Computed values

We ran LAK on r2SCAN geometries on an In atom (bonded to 5 O; 3.83 Å from the defect) at an O vacancy (charge 0; the missing O was bonded to 3 In and 1 Zn; nearest metals Zn at 1.5 Å, In at 2.0 Å, In at 2.4 Å, In at 2.7 Å and In at 3.4 Å) in a-InGaZnO (In:Ga:Zn = 3:1:2) (remark: such values missed their lab check, which had only other elements; a learned potential made the glass; includes a lasting rearrangement of the glass) and found that its indium-115 quadrupolar coupling C_Q is -172 MHz. We ran HSE06 on r2SCAN geometries on an In atom (bonded to 5 O; 2.36 Å from the defect) at an O vacancy (charge +2; the missing O was bonded to 1 In and 2 Zn; nearest metals Zn at 2.2 Å, In at 2.4 Å, Zn at 3.0 Å, Ga at 3.1 Å and Ga at 3.2 Å) in low-density non-crystalline InGaZnO₄ (mass density 5.24 g/cm³) (remark: such values missed their lab check, which had only other elements; a learned potential made the glass) and found that its indium-115 quadrupolar coupling C_Q is -331 MHz. When an In atom (bonded to 6 O; 3.98 Å from the defect) at an O vacancy (charge +2; the missing O was bonded to 4 In; nearest metals In at 2.1 Å, In at 2.2 Å, In at 2.4 Å, In at 2.8 Å and In at 3.6 Å) in In-Zn-O in the amorphous phase (In:Zn at. ratio 5:1) is calculated with LAK on r2SCAN geometries (remark: such values missed their lab check, which had only other elements; a learned potential made the glass), the indium-115 quadrupolar coupling C_Q is -324 MHz. We ran r2SCAN meta-GGA on an In atom (bonded to 5 O; 2.81 Å from the defect) at interstitial H (charge +1; as a hydroxyl; nearest metals Zn at 2.4 Å, In at 2.4 Å, In at 2.7 Å, In at 2.8 Å and In at 3.0 Å) in a-InGaZnO (In:Ga:Zn = 4:2:3) (remark: such values missed their lab check, which had only other elements; a learned potential made the glass) and found that its indium-115 quadrupolar coupling C_Q is -247 MHz and its electric field gradient asymmetry parameter is 0.17. We ran LAK on r2SCAN geometries on an In atom (bonded to 5 O at 2.05 to 2.47 Å) in amorphous In-Ga-Zn oxide (In:Ga:Zn = 4:1:1) (defect-free, quenched sample 3) (remark: such values missed their lab check, which had only other elements; a learned potential made the glass) and found that its indium-115 quadrupolar coupling C_Q is -247 MHz. When an In atom (neighbours O at 2.08, 2.19, 2.21, 2.23 and 2.48 Å; H at 1.82 Å; nearest metal In at 3.29 Å; 1.82 Å from the defect) at interstitial H (charge -1; as H on metal; nearest metals In at 1.8 Å, In at 2.0 Å, In at 3.1 Å, In at 3.4 Å and In at 3.4 Å) in amorphous In2O3 is calculated with r2SCAN meta-GGA (remark: such values missed their lab check, which had only other elements; a learned potential made the glass; usually not the lowest form at this charge; includes a lasting rearrangement of the glass), the indium-115 quadrupolar coupling C_Q is -322 MHz and the electric field gradient asymmetry parameter is 0.83. We ran r2SCAN meta-GGA on an In atom (bonded to 5 O; 3.83 Å from the defect) at an O vacancy holding one H (charge +1; as H on metal; the missing O was bonded to 1 In, 1 Ga and 1 Zn; nearest metals Ga at 1.7 Å, Zn at 2.1 Å, In at 2.1 Å, In at 3.6 Å and In at 3.8 Å) in a-InGaZnO (In:Ga:Zn = 2:1:1) (remark: such values missed their lab check, which had only other elements; a learned potential made the glass) and found that its indium-115 quadrupolar coupling C_Q is -234 MHz and its electric field gradient asymmetry parameter is 0.27. When an In atom (bonded to 6 O; 3.72 Å from the defect) at an O vacancy holding one H (charge -1; as H on metal; the missing O was bonded to 4 In; nearest metals In at 1.7 Å, In at 2.2 Å, In at 2.3 Å, In at 2.6 Å and In at 3.7 Å) in a-InGaZnO (In:Ga:Zn = 5:1:6) is calculated with r2SCAN meta-GGA (remark: such values missed their lab check, which had only other elements; a learned potential made the glass; it may ionize in a larger cell; metals trap two of the electrons, and in HSE06 such forms are almost never as stable as charge +1; the sign means little, as η is near 1), the indium-115 quadrupolar coupling C_Q is -181 MHz and the electric field gradient asymmetry parameter is 0.99. We ran r2SCAN meta-GGA on an In atom (bonded to 5 O; 2.98 Å from the defect) at interstitial H (charge -1; as a hydroxyl; nearest metals Zn at 2.5 Å, Zn at 2.5 Å, Zn at 2.6 Å, Zn at 2.6 Å and In at 2.7 Å) in In-Zn-O in the amorphous phase (In:Zn at. ratio 1:2) (remark: such values missed their lab check, which had only other elements; a learned potential made the glass; it may ionize in a larger cell; metals trap two of the electrons, and in HSE06 such forms are almost never as stable as charge +1; the sign means little, as η is near 1) and found that its indium-115 quadrupolar coupling C_Q is -190 MHz and its electric field gradient asymmetry parameter is 1. We ran LAK on r2SCAN geometries on an In atom (bonded to 6 O at 2.10 to 2.34 Å) in a-InGaZnO (In:Ga:Zn = 5:1:3) (undefected host, quenched structure no. 4) (remark: such values missed their lab check, which had only other elements; a learned potential made the glass) and found that its indium-115 quadrupolar coupling C_Q is -155 MHz. We ran HSE06 on r2SCAN geometries on an In atom (bonded to 5 O at 2.05 to 2.19 Å) in a-InGaZnO (In:Ga:Zn = 3:1:1) (undefected host, quenched structure no. 4) (remark: such values missed their lab check, which had only other elements; a learned potential made the glass) and found that its indium-115 quadrupolar coupling C_Q is 345 MHz. When an In atom (neighbours O at 2.05, 2.06, 2.08 and 2.09 Å; nearest metal In at 3.29 Å; 2.22 Å from the defect) at an O vacancy (charge +2; the missing O was bonded to 3 In and 1 Ga; nearest metals In at 2.2 Å, Ga at 2.3 Å, In at 2.5 Å, In at 2.6 Å and Ga at 3.8 Å) in amorphous In-Ga oxide (In:Ga = 1:1) is calculated with r2SCAN meta-GGA (remark: such values missed their lab check, which had only other elements; a learned potential made the glass), the indium-115 quadrupolar coupling C_Q is 220 MHz and the electric field gradient asymmetry parameter is 0.79. When an In atom (bonded to 5 O; 3.20 Å from the defect) at interstitial H (charge +1; as a hydroxyl; nearest metals In at 2.6 Å, In at 2.6 Å, In at 2.9 Å, In at 3.2 Å and Ga at 3.4 Å) in In-Ga-O in the amorphous phase (In:Ga at. ratio 2:1) is calculated with LAK on r2SCAN geometries (remark: such values missed their lab check, which had only other elements; a learned potential made the glass), the indium-115 quadrupolar coupling C_Q is 268 MHz. When an In atom (bonded to 4 O and 1 H; to 5 O without the defect; 1.92 Å from the defect) at an O vacancy holding one H (charge +1; as H on metal; the missing O was bonded to 1 In, 2 Ga and 1 Zn; nearest metals Ga at 1.8 Å, Ga at 2.1 Å, In at 2.2 Å, Zn at 2.4 Å and Zn at 3.6 Å) in a-InGaZnO (In:Ga:Zn = 1:2:1) is calculated with HSE06 on r2SCAN geometries (remark: such values missed their lab check, which had only other elements; a learned potential made the glass), the indium-115 quadrupolar coupling C_Q is 338 MHz. When an In atom (bonded to 6 O at 2.09 to 2.27 Å) in a-InGaZnO (In:Ga:Zn = 1:1:2) (undefected host, quenched structure no. 1) is calculated with r2SCAN with semicore states (remark: such values missed their lab check, which had only other elements; a learned potential made the glass), the indium-115 quadrupolar coupling C_Q is 232 MHz. We ran r2SCAN with semicore states on an In atom (bonded to 5 O at 2.05 to 2.13 Å) in In-Zn-O in the amorphous phase (In:Zn at. ratio 2:1) (undefected host, quenched structure no. 1) (remark: such values missed their lab check, which had only other elements; a learned potential made the glass) and found that its indium-115 quadrupolar coupling C_Q is 340 MHz. We ran HSE06 on r2SCAN geometries on an In atom (bonded to 5 O at 2.13 to 2.22 Å) in amorphous In-Zn oxide (In:Zn = 1:1) (defect-free, quenched sample 4) (remark: such values missed their lab check, which had only other elements; a learned potential made the glass) and found that its indium-115 quadrupolar coupling C_Q is 258 MHz. When an In atom (neighbours O at 2.08, 2.18, 2.19 and 2.22 Å; H at 1.76 Å; nearest metal In at 3.30 Å; 1.76 Å from the defect) at interstitial H (charge -1; as H on metal; nearest metals In at 1.8 Å, In at 2.0 Å, Ga at 2.8 Å, In at 3.1 Å and Zn at 3.2 Å) in a-InGaZnO (In:Ga:Zn = 2:2:1) is calculated with r2SCAN meta-GGA (remark: such values missed their lab check, which had only other elements; a learned potential made the glass; usually not the lowest form at this charge; the sign means little, as η is near 1), the indium-115 quadrupolar coupling C_Q is 357 MHz and the electric field gradient asymmetry parameter is 0.94.